Simulation summary

Crystal & Symmetry & Method & Energy of formation [eV/atom] \\
\hline
GeBPO$_{5}$ & P$\bar{1}$ & r²SCAN+rVV10 & -2.19 \\